We ran r2SCAN on Zn_Ru in Pd1 Ru1 Si2 (space group Pmn2_1) (25% Zn substitution) and found that its calculated HOMO-LUMO energy gap ΔE_HL is 0.096 eV.